Computed values

* sodium hydride [Fm-3m, no. 225], (001) biaxial strain, ε = +1%: PBE+D3(BJ) (remark: doubtful) lowest q = 0 optical phonon frequency ν_opt (minus sign if imaginary) 547.1 cm^-1
* PtSTe [R3m, no. 160]: PBE+D3(BJ) atomic volume 21 Å^3/atom
* rhombohedral KNbO3 [R3m], +1.6% biaxial strain in the (0001) plane: LDA lowest q = 0 optical phonon frequency ν_opt (minus sign if imaginary) 145.1 cm^-1
* PtPdGe2 [P4mm, no. 99]: MACE-MPA-0 (machine-learned potential) Hill shear modulus 35.79 GPa, Young's modulus (Voigt–Reuss–Hill average) 98.15 GPa, Poisson's ratio (Voigt–Reuss–Hill average) 0.371